Calculated properties

rigid-ion Morse (force field) gives MgAl2O4 spinel (Fd-3m) (+1.5% uniaxial strain along [111], other dimensions held) an energy relative to the unstrained cell of 2.415 meV/atom and a uniaxial stress, positive in tension of 5.452 GPa.